TiCuAl5 in R3m, V substituting for Ti, 1 in 4 | PBEsol | D(E) averaged from about 0.4 eV below to about 0.4 eV above EF: 0.588 states/eV per atom